Calculated properties

Task: estimate the optB88-vdW//rev-vdW-DF2 result for *CH3C(CH2)CH3 + *O → *CH3C(CH2)CH2 + *OH on Mo(321) (remark: the same calculation in rev-vdW-DF2 missed its lab check).
Answer: activation barrier from the separately adsorbed reactants 1.23 eV

Q: What does LAK on r2SCAN geometries give for an O atom (neighbours Ga at 1.90 Å (which has 5 O), Ga at 1.91 Å (5 O), Ga at 1.92 Å (4 O), Ga at 2.35 Å (6 O); 2.89 Å from the defect) at an O vacancy (charge +1; the missing O was bonded to 3 Ga; nearest metals Ga at 1.7 Å, Ga at 1.9 Å, Ga at 2.0 Å, Ga at 3.1 Å and Ga at 3.4 Å) in glassy Ga2O3 (remark: a learned potential made the glass; this form is never the stable one in HSE06)?
A: The net s spin on the atom (in its PAW sphere) is 0.005 electrons and the net p spin on the atom (in its PAW sphere) is 0.050 electrons.

Q: What does rev-vdW-DF2//r2SCAN+rVV10 give for the reaction Y* + F* + Sn(acac)2(g) → Y(acac)* + SnF(acac)(g) at a top Y atom (originally bonded to 3 O and 3 F) on fluorinated bixbyite Y2O3(111) with 3.1 F/nm² (1.94 nm² cell) (remark: not checked against measurements; a state may be metastable)?
A: The reaction energy of the ligand's uptake is 0.10 eV.

Task: estimate the RPBE ΔSCF on r2SCAN+rVV10 geometries result for a C atom (bonded to 2 H, C and Ga; C-C 1.52 Å, C-Ga 2.10 Å; one of 2 alike) of intact adsorbed GaEt3 on bare, unpassivated (110) NiAl (coverage 1.08 per nm²) (remark: its lab check passed, but had no case like this; at best metastable, as a reacted form is lower).
Answer: core-level C 1s binding energy (from the Fermi level, calibrated to one measured line) 283.37 eV

Task: estimate the PBEsol ΔSCF on r2SCAN+rVV10 geometries result for a C atom (in C9H10O3Ru; bonded to O and Ru, and to 3 Ru of the surface) of reacted tricarbonyl(2,3-dimethylbutadiene)ruthenium (split into C8H10O2Ru (on Ru) and CO (on Ru)) on bare Ru(0001) (coverage 0.99 per nm²) (remark: not checked against measurements; other products may be lower).
Answer: core-level C 1s binding-energy shift (relative to C bonded to O and Ru in gaseous Ru(dmbd)(CO)3, after adding the adsorbate-free surface's work function) -2.50 eV

Q: What does B2GP-PLYP-D3(BJ)//ωB97X-D3(BJ) give for the appearance of F⁺ from gaseous CHF2CF2 under electron impact (co-products: CHF2CF + 2 e⁻) (parent molecule: 1,1,2,2-tetrafluoroethyl radical) (remark: not checked against measurements)?
A: The thermochemical threshold energy at 0 K is 22.19 eV.

Task: estimate the HSE06 ΔSCF on r2SCAN+rVV10 geometries result for an O atom (in a molecule with no bond to the surface; bonded to C and Hf; accepting an H bond from O) of intact adsorbed Hf(MeCp)2Me(OMe) on amorphous SiO2 with 4.1 OH per nm² (coverage 0.69 per nm²) (remark: not checked against measurements; one small patch, and a learned potential made the glass; the surface is metastable, as it has a lower form).
Answer: core-level O 1s binding-energy shift (relative to O bonded to C and Hf in gaseous Hf(MeCp)2Me(OMe)) 0.66 eV

Q: What does rev-vdW-DF2 give for cyclo[CH2CH2CHCHCH]* → CpH* + H* on Cu(111) (remark: this method missed its lab check)?
A: The activation barrier from the adsorbed reactant is 0.62 eV.

Q: What does transition-state theory on optB88-vdW//r2SCAN+rVV10 (no better than guessing on published processes) give for the initial uptake of (1-ethyl-1,4-cyclohexadiene)(ethylbenzene)ruthenium with no inhibitor on clean TiN(100) vs. a-SiO2 with 4.1 OH/nm² (precursor at 10 Pa) (remark: r2SCAN+rVV10 missed its lab check on sticking probabilities; first steps on ideal surfaces, not a film's selectivity; one patch of a glass that a learned potential made; the limits are for a further step that takes 1 s or no time; the reference surface relaxed to a lower form; the slab has a lower form; this approach missed its lab check on selectivity; uptake on SiO2 is rough; uptake on TiN(100) may be too low)?
A: The lower limit of log10 of the uptake rate on TiN(100) over that on SiO2 (150 °C) is -4.9, the lower limit of log10 of the uptake rate on TiN(100) over that on SiO2 (250 °C) is -5.7, the lower limit of log10 of the uptake rate on TiN(100) over that on SiO2 (350 °C) is -5.6, the upper limit of log10 of the uptake rate on TiN(100) over that on SiO2 (150 °C) is 0.9, the upper limit of log10 of the uptake rate on TiN(100) over that on SiO2 (250 °C) is -1.1 and the upper limit of log10 of the uptake rate on TiN(100) over that on SiO2 (350 °C) is 0.3.

Task: estimate the transition-state theory on rev-vdW-DF2//r2SCAN+rVV10 result for the reaction O-H* + HfCl4 → O-HfCl3* + HCl at a full inhibitor layer of 3-hexyne (bound by hexyne + H* → C6H11*; 2.8 per nm²), less one molecule per cell, on Cu2O(100) with 5.6 bridging OH/nm² (model of native copper oxide) (1.43 nm² cell, gas at 10 Pa) (remark: not checked against measurements; an unconfirmed saddle; other bonds change too; with estimated vibrations).
Answer: Arrhenius activation energy of the reaction from the adsorbed state (250 °C) 0.12 eV, log10 of the rate constant of the reaction from the adsorbed state in s⁻¹ (250 °C) 12.0, log10 of the reverse rate constant in s⁻¹ (250 °C) 11.7 and log10 of the reaction probability per collision (250 °C) 0.0

Q: What does ωB97X-D3(BJ) give for the gas-phase reaction MoH2Cp2 + SiCl(OSiH3)3 → MoH2CpCl + Si(OSiH3)3(cyclo[CHCHCHCHCH]) (second reactant: a molecular model of a chloride; surface modeled: silica)?
A: The reaction entropy at 298 K and 1 bar is 7.6 J/(mol K) and the zero-point contribution to the reaction enthalpy is -4.5 kJ/mol.

Task: estimate the scalar-relativistic ωB97M-V result for the Br + La system (two neutral atoms in free space) (lowest electronic state found, head-on collision, by centre-of-mass energy) (remark: not checked against measurements).
Answer: distance of closest approach (at 1000 eV) 0.689 Å and distance of closest approach (at 3000 eV) 0.4856 Å